r²SCAN predicts that a vacancy of O in bixbyite In2O3 (Ia-3) (charge +2, atom: In with 5 O at 2.09 to 2.15 Å, 2.4 Å from the defect) has a QTAIM atomic charge of In in the ground state of 1.86 e and a Δq_Bader(In) relative to the pristine bulk of -0.08 e.